First-principles data

C11H8Br3HgN3O [C2/m]; r2SCAN+rVV10; E_hull: 271 meV/atom; energy of cohesion: 4.77 eV atom⁻¹; ρ: 3.01 g/cc; E_form (SOC): -0.110 eV atom⁻¹
K2Zn(NH2)4 [P-1]; r2SCAN; N–H nearest-neighbor distance: 1.02 Å; Zn–N nearest-neighbor distance: 2.04 Å; K–N nearest-neighbor distance: 2.79 Å